First-principles data

Within SOGGA, a (10-10) film of Mg3Ir2PdIn3 (about 13 Å thick (on the ordered crystal's own axes), with Al for the outermost In) is found to have a DOS within ~0.2 eV of EF of 0.425 states/eV per atom.
Within r²SCAN+D3(BJ)-ATM, the (010) facet of Ti3Se (space group Cmcm) (14.1 Å film) is found to have a DOS within ~0.2 eV of EF of 0.991 states/eV per atom.
A (11-20) film of La2PdCuO6 (about 8 Å thick, with S for the outermost O) was studied in GGA-PBEsol, where its DOS within ~0.2 eV of EF equals 0.315 states/eV per atom.
Within HSE06, ZrNiGa (space group P-62m) is found to have a DOS within ~0.2 eV of EF of 0.238 states/eV per atom.